Task: estimate the WC result for O-site N (N_{O}) (site 3 of 3) in triclinic K₂LiBO₃ [P1, No. 1] (1 out of 18) (remark: doubtful: it includes the strain energy of another functional's geometry).
Answer: ΔE_sub 4.75 eV

Task: estimate the hybrid DFT (HSE06) result for Al substituting for Ge (site 3 of 3) in Ca2NbPt3Ge4 [C222] (1 in 12).
Answer: ΔE_sub 0.74 eV